DFT results

- MgO, substitutional Li impurity at the Mg site adjacent to a substitutional Sc impurity at the Mg site (Li(Mg)–Sc(Mg)), charge 0, atom: O with 1 Sc at 2.06 Å, 4 Mg at 2.07 to 2.12 Å and 1 Li at 2.24 Å, 2.1 Å from the defect: HSE06 ΔSCF on r²SCAN geometries (remark: such values missed their lab check) O 1s core-level shift (CLS) referenced to the ideal bulk crystal 0.01 eV
- an O vacancy with added 2 F near the interface of SiO2 on relaxed Si0.5Ge0.5(001), 0.0 Å into the amorphous SiO2 from interface 1: HISS (remark: one site in one model; not checked against measurements) energy required to remove 2 F as free atoms, with the charge staying at 0 9.85 eV, binding energy relative to 2 free F atoms (positive if bound), Fermi level at the VBM of Si₀.₅Ge₀.₅ 9.85 eV, binding energy relative to 2 atomic F (positive if bound), Fermi level at the center of the Si₀.₅Ge₀.₅ bandgap 9.85 eV, E_b relative to 2 isolated F atoms (E_b > 0 if bound), E_F at the conduction band minimum of Si₀.₅Ge₀.₅ 9.85 eV